Calculated properties

According to hybrid DFT (HSE06), Oᵢ-Nb_Hf in monoclinic HfO₂ (space group P2₁/c) (charge 0, spin 1/2, about C1 symmetry, nucleus: Hf with 7 O at 2.05 to 2.26 Å, 3.12 Å from the atom with the most spin) (remark: this charge is never the stable one) has a Voronoi atomic spin population ρ of -0.008 electrons and a d-projected spin magnetization within the atom's PAW sphere of -0.007 electrons.
According to hybrid DFT (HSE06), N_O-N_O in cubic Y₂O₃ (space group Ia3̄) (charge -1, spin 1/2, about C2 symmetry, nucleus: N with 4 Y at 2.25 to 2.35 Å, part of the defect and with the most spin, mean of 2 alike) (remark: this charge is never the stable one) has a ¹⁴N HFC principal value A_ii (lowest in magnitude) of -2.79 MHz, a ¹⁴N A-tensor eigenvalue of intermediate magnitude of -3.43 MHz, a ¹⁴N hyperfine A-tensor eigenvalue with the largest absolute value of 61.9 MHz and a core-polarization contribution to the ¹⁴N isotropic hyperfine coupling constant of -22.6 MHz.
At the HSE06 ΔSCF on r2SCAN+rVV10 geometries level, a Si atom (in ClH2Si; bonded to 2 H and Cl, and to O of the surface) of reacted SiH2Cl2 (split into ClH2Si (on O) and Cl (with no bond to the surface)) on AlN(0001), with OH on three in four of the top Al atoms and H2O on the rest (coverage 1.00 per nm²) (remark: its lab check passed, but had no case like this; the slab has an unscreened polarization field; the surface is metastable, as it has a lower form; the slab's own field lowers the top's lines by roughly 0.55 eV against the substrate's; other products may be lower) shows a BE(Si 2p3/2) relative to E_vac of the surface prior to adsorption (single-line experimental calibration) of 106.43 eV.
At the r2SCAN+rVV10 level, ZnO, layered hexagonal, buckling suppressed by constraint, Be dopant on 25% of cation sites (on a wurtzite-phase (0001) template at +1% epitaxial strain, single quasirandom Zn₃₆Be₁₂O₄₈ supercell) (remark: not checked against measurements) shows an a-axis lattice constant of 3.120 Å and a c-axis length of 4.882 Å.
At the DFT (r2SCAN) level, an In atom (bonded to 6 O; to 5 O without the defect; 3.48 Å from the defect) at an O vacancy (charge +2; the missing O was bonded to 2 In and 2 Ga; nearest metals In at 2.0 Å, Ga at 2.3 Å, Ga at 2.4 Å, In at 2.5 Å and In at 3.5 Å) in amorphous InGaO_x (In/Ga = 1/2) (remark: not checked against measurements; a learned potential made the glass; without the cell's charged background, about 0.2 eV higher per unit of positive charge; with the core hole its sign may differ) shows an In 1s XPS binding energy shift (initial-state approximation) referenced to the mean of all In sites in the defect-free film of 0.24 eV and an initial-state In 1s core-level binding energy shift relative to the same atom in the defect-free structure of -0.04 eV.
According to DD-r2SCAN, Mg on Si's site next to a vacancy of O in α-quartz SiO2 (space group P3221) (net spin 1 μB at charge -1 and 0 μB at charge -2, in a metastable form at charge -2) (remark: such values missed their lab check) has an emission FWHM at 0 K for electron capture in charge state -1 of 0.74 eV and a full width at half maximum of the emission band at 0 K for hole capture at charge -2 of 0.72 eV.
At the G0W0@ωB97X-D3(BJ)//ωB97X-D3(BJ) level, gaseous BMe3(PMe3) (name: trimethyl(trimethylphosphine)boron) shows a binding energy of occupied level 1, counted from the highest, with levels of like energy grouped of 9.3 eV, a binding energy of occupied level 2, counted from the highest, with levels of like energy grouped of 9.6 eV, a binding energy of occupied level 3, counted from the highest, with levels of like energy grouped of 12.4 eV, a binding energy of occupied level 4, counted from the highest, with levels of like energy grouped of 12.6 eV, a binding energy of occupied level 5, counted from the highest, with levels of like energy grouped of 13.4 eV and a binding energy of occupied level 6, counted from the highest, with levels of like energy grouped of 14.3 eV.
According to HSE06 ΔSCF, an In atom (bonded to 6 O at 2.03 to 2.36 Å; bonded to the added O; 0.9 Å into the amorphous In3GaZn2O8 from the interface) at interstitial O (charge -2; 0.7 Å into the amorphous HfO2 from the interface) in a stack of HfO₂ on In₃GaZn₂O₈ (both amorphous) (remark: atoms' shifts narrowly missed their lab check; one small model of the interface; includes a wider rearrangement of the stack) has an In 3d core-level shift relative to the same atom in the defect-free structure of -0.93 eV.
According to rev-vdW-DF2, a bilayer of α-In2Se3-type Al2Se3 (fourfold side up) on α-In2Se3-type Al2Se3 (fourfold side down) sliding from AbBcA BaCcB to AbBcA CbAaC stacking (sites lettered from the bottom, anions in capitals) (remark: not checked against measurements; sensitive to the choice of valence shells) has a shear domain wall energy γ_DW from the Frenkel-Kontorova model of 0.743 eV/nm, a line energy of a tensile domain wall in the Frenkel-Kontorova model of 1.261 eV/nm and a tensile domain wall width (Frenkel-Kontorova model) of 7.59 nm.
At the DFT (PBEsol) level, a single V adatom on Pd(111) (remark: the same calculation in r2SCAN+rVV10 missed its lab check on barriers; functionals disagree on its spin) shows an adatom migration barrier for hopping in the most favorable direction of 0.202 eV.
At the HISS level, an O vacancy in amorphous In-Mg oxide (In:Mg = 5:1) (mean over sites, Fermi level at the conduction band minimum, against ½O2) (remark: a learned potential made the glass; not checked against measurements) shows a formation energy in charge state +2 of 3.18 eV.
At the LAK ΔSCF on r2SCAN geometries level, an In atom (with a share of the trapped electrons; neighbours O at 2.17, 2.17, 2.21 and 2.22 Å; nearest metal In at 2.96 Å; 1.8 Å from the defect) at an O vacancy holding one H (charge -1; as H on metal; the missing O was bonded to 3 In; nearest metals In at 1.8 Å, In at 2.2 Å, In at 2.2 Å, In at 2.9 Å and In at 3.6 Å) in amorphous 10:1:1 indium-gallium-zinc oxide (remark: not checked against measurements; a learned potential made the glass; it may ionize in a larger cell; metals trap two of the electrons, and in HSE06 such forms are almost never as stable as charge +1; without the cell's charged background, about 0.2 eV higher per unit of positive charge) shows an In 3d XPS binding energy shift vs. the mean over In atoms in the defect-free film of -0.83 eV.
At the rev-vdW-DF2//r2SCAN+rVV10 level, the reaction Mg(CH3)* + F* + Al(CH3)3(g) → Mg(CH3)2* + AlF(CH3)2(g) at a top Mg atom (originally bonded to 3 O and 3 F) on fluorinated MgO(111), with 13.1 F per nm² (1.22 nm² cell) (remark: not checked against measurements) shows a ΔE of ligand uptake of 1.11 eV.
At the r2SCAN on r2SCAN+rVV10 geometries level, a C atom (in C3H9Si; bonded to 3 H and Si; one of 2 alike) of reacted SiMe3Cl (split into C3H9Si (on Cu and O) and Cl (on Cu)) on clean (111) surface of Cu₂O (areal coverage of 0.81 per square nanometer) (remark: another termination may be more stable; the surface is metastable, as it has a lower form; includes a rearrangement of the slab; other products may be lower) shows a Bader charge on C in the ground state of -0.85 e, a net Bader charge of the core-ionized carbon atom, core-hole charge included of -1.47 e, an adsorbate's uptake of Bader electrons in response to core ionisation (overstates the charge transfer) of 0.17 and a max–min spread in initial-state C 1s chemical shifts among like atoms of 0.21 eV.
According to DFT (PBEsol), Al randomly substituted for La in Al₂La (space group Fd3̄m) (defect-to-lattice-site ratio 5.9:100, corresponding to 18% of the lanthanum positions) has a shortest La–La distance of 3.38 Å, a minimum interatomic distance r_min for La-Al pairs of 3.13 Å and a shortest Al–Al distance of 2.67 Å.
At the DFT (r2SCAN) level, a Zn atom (bonded to 5 O; 3.58 Å from the defect) at an O vacancy (charge +2; the missing O was bonded to 1 Ga and 2 Zn; nearest metals Zn at 1.8 Å, Ga at 1.9 Å, Zn at 2.2 Å, Ga at 3.1 Å and Zn at 3.4 Å) in amorphous GaZnO_x (Ga/Zn = 1/2) (remark: such values missed their lab check; a learned potential made the glass; includes a lasting rearrangement of the glass) shows a ⁶⁷Zn quadrupole coupling constant (C_Q) of 11.3 MHz and a quadrupole asymmetry parameter η of 0.33.
At the r2SCAN+rVV10 level, a 5-atom Rh cluster on CH₃-terminated Si(111), with one CH₃ per top-layer Si atom (most stable configuration found, no reaction with the surface) (remark: this method missed its lab check; may include a change of the surface itself; an atom lies within the surface; the lowest form lies wholly beneath the top layer; a much lower form may have been missed; the flat form isn't level) shows an energy released per atom when isolated adatoms aggregate into the cluster (positive if exothermic) of 0.90 eV and a ΔE for detaching one adatom to infinite separation on the surface of 1.08 eV.
At the harmonic transition-state theory on RPBE//rev-vdW-DF2 level, the reaction Al(N(CH3)2)3* → Al(N(CH3)2)2* + N(CH3)2* on Al/Ni-terminated NiAl(110) precovered with 2.4 Me-amd per nm² (1.64 nm² cell, Me-amd: N,N'-dimethylacetamidinate) (remark: the saddle has no imaginary mode on a rigid slab; may be too fast, as any rise to the separated fragments isn't counted; the reactant is unbound in this method, so this means little) shows a decadic logarithm of the forward rate coefficient in s⁻¹ at 200 °C of 1.6, a decadic logarithm of the forward rate coefficient in s⁻¹ at 300 °C of 3.6 and a decadic logarithm of the forward rate coefficient in s⁻¹ at 400 °C of 5.0.
At the DFT (r2SCAN) level, rock salt GaN with Zn on 12.5% of the cation sites and W on 4.17% of the cation sites (stress-free, one quasi-random Ga40Zn6W2N48 cell) (remark: not checked against measurements) shows an a-axis lattice constant of 4.251 Å.
At the LAK on r2SCAN geometries level, a Ga atom (bonded to 3 O; to 4 O without the defect; 2.36 Å from the defect) at an O vacancy holding one H (charge +1; as H on metal; the missing O was bonded to 1 In and 2 Ga; nearest metals Ga at 1.9 Å, In at 2.1 Å, Ga at 2.4 Å, Zn at 2.8 Å and In at 3.6 Å) in amorphous 1:2:1 indium-gallium-zinc oxide (remark: such values missed their lab check; a learned potential made the glass) shows a quadrupole interaction constant C_Q of the ⁷¹Ga nucleus of 64.1 MHz.
At the harmonic transition-state theory on r2SCAN+rVV10//rev-vdW-DF2 level, the reaction SiH2I2* → SiH2I* + I* on Ni/Si-terminated NiSi(111) precovered with 2.6 PF3 per nm² (1.16 nm² cell) (remark: the same calculation in rev-vdW-DF2 missed its lab check on clean surfaces' barriers; it may split as it lands; the layer rearranges into a higher form than its reference, and a lower one may exist) shows a decadic logarithm of the forward rate coefficient in s⁻¹ at 200 °C of 6.4, a decadic logarithm of the forward rate coefficient in s⁻¹ at 300 °C of 7.6 and a decadic logarithm of the forward rate coefficient in s⁻¹ at 400 °C of 8.4.
According to ωB97X-D3(BJ), the post-reaction complex of the ligand exchange TiF₄ + Ga(CH₃)₃ → Ti(CH₃)F₃ + Ga(CH₃)₂F in the gas phase (spin-zero state) has a d(Ga–F) for the bond formed by the reaction of 1.95 Å and a Mayer bond order for the gallium–fluorine bond established in the course of the reaction of 0.43.
According to binary-encounter-Bethe (BEB) theory on G0W0 levels//ωB97X-D3(BJ), gaseous RuF(OH) (name: fluoro(hydroxo)ruthenium) (remark: not checked against measurements) has a ⟨σ_ion v⟩ for Maxwellian electrons at kT_e = 2 eV of 2e-16 m³/s, a ⟨σ_ion v⟩ for Maxwellian electrons at kT_e = 3 eV of 1.7e-15 m³/s, a ⟨σ_ion v⟩ for Maxwellian electrons at kT_e = 5 eV of 1.1e-14 m³/s and a ⟨σ_ion v⟩ for Maxwellian electrons at kT_e = 10 eV of 5.9e-14 m³/s.
According to r2SCAN on r2SCAN+rVV10 geometries, the reaction Si-O + NH3 → Si-NH2 + H-O of one molecule with one Si-O bond in amorphous La2Si2O7 (at one 1.61 Å bond picked as typical, with the attacked Si bonded to 4 O, and the leaving O to 1 Si and 2 La at angles of 95° and 139° to the bond) (remark: barely checked against measurements; a learned potential made the glass; other bonds change too; probably about 0.2 eV too low, to judge by coupled cluster on molecules; the search is unsure in glasses with a metal; the attacked bond doesn't fully break) has a ΔE‡ (relative to the separated gas molecule and glass) of 2.52 eV.
According to HSE06 on r2SCAN+rVV10 geometries, the polar Pca2₁ phase of Hf₀.₅Zr₀.₅O₂ with 6.25 cat.% Sr and 12.5 cat.% Ta (zero stress, one Hf₁₃Zr₁₃Ta₄Sr₂O₆₄ SQS supercell, best unconstrained minimum-energy path found for switching 32 f.u.) has a calculated VBM–CBM gap (at the transition state) of 5.17 eV.
At the PBE0-D3(BJ)/SMD//B3LYP-D4 level, the aqueous reaction HF + Sc(OH)2(NHScF2(H2O))(H2O) → Sc(OH)2(NH2)(H2O) + ScF3(H2O) (undissociated molecules at 1 mol/L in pure water, no explicit solvent) (remark: checked against only a few measurements; the continuum hydrates HF too weakly) shows a G(products) − G(reactants) at 25 °C of -105.8 kJ mol⁻¹.
At the DFT (r2SCAN) level, Nᵢ-S_C in 4H-SiC (4H host, defect of charge +1 at the C site having 4 Si atoms between 1.88 and 1.90 Å away) shows a net atomic charge from Bader analysis for one C atom 2.9 Å from the center of the defect of -2.72 e, a net atomic charge from Bader analysis for one Si atom 2.9 Å from the center of the defect of 2.72 e, a net atomic charge from Bader analysis for one C atom 3.1 Å from the center of the defect of -2.72 e, a net atomic charge from Bader analysis for one Si atom 3.2 Å from the center of the defect of 2.72 e, a net atomic charge from Bader analysis for one C atom 3.3 Å from the center of the defect of -2.62 e and a net atomic charge from Bader analysis for one C atom 3.5 Å from the center of the defect of -2.76 e.
At the harmonic transition-state theory on optB88-vdW//rev-vdW-DF2 level, the reaction RhF6* + H* → RhF5* + HF* on Si-terminated MnP-type RhSi(011) (axes b < a < c) precovered with 12.6 H per nm² (in-plane cell area 1.58 nm²) (remark: the same calculation in rev-vdW-DF2 missed its lab check on clean surfaces' barriers; it may split as it lands; the layer rearranges into a higher form than its reference, and a lower one may exist; only an estimate, as no saddle converged; may be too fast, as any rise to the separated fragments isn't counted) shows a log10 of the site-normalized forward rate constant in s⁻¹ at unit coverages, 200 °C of -0.7, a log10 of the site-normalized forward rate constant in s⁻¹ at unit coverages, 300 °C of 1.8 and a log10 of the site-normalized forward rate constant in s⁻¹ at unit coverages, 400 °C of 3.5.
At the DFT (r2SCAN) level, an O atom (bonded to 4 In; 3.08 Å from the defect) at an O vacancy holding one H (charge -1; as H on metal; the missing O was bonded to 2 In and 1 Ga; nearest metals Ga at 1.8 Å, In at 2.0 Å, In at 2.4 Å, In at 3.4 Å and In at 3.5 Å) in amorphous In-Ga oxide (In:Ga = 2:1) (remark: not checked against measurements; a learned potential made the glass; it may ionize in a larger cell; metals trap two of the electrons, and in HSE06 such forms are almost never as stable as charge +1; includes a lasting rearrangement of the glass; without the cell's charged background, about 0.2 eV higher per unit of positive charge; with the core hole its sign may differ) shows an O 1s XPS binding energy shift (initial-state approximation) referenced to the mean of all O sites in the defect-free film of 0.51 eV and an initial-state O 1s core-level binding energy shift relative to the same atom in the defect-free structure of 0.04 eV.
According to r2SCAN molecular dynamics, a recoiling Al atom in AlF3 (α-AlF3 structure, bonded to 6 F, 176-atom cell at 0 K, kicked about 3° off [10-10], 40° from pointing at a bonded neighbour, on a line that passes 1.1 Å from the F atom 1.4 Å ahead) has a peak displacement of the struck atom (11.9 eV recoil) of 1.37 Å, a peak displacement of the struck atom (14.3 eV recoil) of 1.93 Å, a peak displacement of the struck atom (17.2 eV recoil) of 2.46 Å, a peak displacement of the struck atom (20.6 eV recoil) of 2.72 Å, a peak displacement of the struck atom (24.8 eV recoil) of 3.23 Å and a peak displacement of the struck atom (29.7 eV recoil) of 3.76 Å.
At the HSE06 on r2SCAN geometries level, an O atom (bonded to 2 In and 1 Ga at 1.86 to 2.11 Å) in amorphous InGaO_x (In/Ga = 1/1) (defect-free, melt-quenched sample 8) (remark: such values missed their lab check; a learned potential made the glass) shows a ¹⁷O C_Q of 5.04 MHz.
According to r2SCAN + T-matrix and Boltzmann transport, V on In's site in zinc-blende InAs (space group F-43m) (neutral, 2 unpaired electrons) (remark: this method missed its lab check; leaves out scattering by the defect's spin or reorientation; the host's gap nearly or wholly closes in this functional) has a lattice heat conductivity for 1 × 10¹⁷ defects per cubic centimetre at 300 K of 24.2 W/m·K, a phonon heat conductivity for 1 × 10¹⁸ defects per cubic centimetre at 300 K of 24.1 W/m·K, a lattice thermal conductivity at 300 K for a defect concentration of 1 × 10¹⁹ cm⁻³ of 23.2 W/m·K, a κ_ph (T = 300 K, N_def = 1 × 10²⁰ cm⁻³) of 18.1 W/m·K and a κ_L at 300 K with 1 × 10²¹ defects/cm³ of 8.91 W/m·K.